First-principles data

F-terminated m-HfO2(-111) (18.3 F nm⁻²), reaction Hf(CF3COO)* + 3 F* → Hf vacancy + HfF3(CF3COO)(g) at a top Hf atom (originally bonded to already come out onto the surface, 6.3 Å from its site, and has 6 F), in a rebuilt form of the surface, 1.31 nm² cell; rev-vdW-DF2//r²SCAN+rVV10 (remark: not checked against measurements; the surface has many rebuilt forms, and lower ones may exist; the surface is metastable, as it has a lower form); ΔE_des of the etch product 2.35 eV
α-AlF3(11-20), reaction Al(acac)3* → Al vacancy + Al(acac)3(g) at a top Al atom (originally bonded to 5 F), 1.39 nm² cell; r²SCAN+rVV10 (remark: not checked against measurements; a state may be metastable); ΔE_des of the etch product 4.61 eV
a-Al2O3 with 7.2 F/nm², reaction Al(Me2amd)* + 2 F* → Al vacancy + AlF2(Me2amd)(g) (Me2amd = N,N'-dimethylacetamidinate) at a top Al atom (originally bonded to 2 O and 2 F), 1.11 nm² cell; HSE06-D3(BJ)//r²SCAN+rVV10 (remark: not checked against measurements; one patch of a glass that a learned potential made; the surface is metastable, as it has a lower form); ΔE_des of the etch product 3.14 eV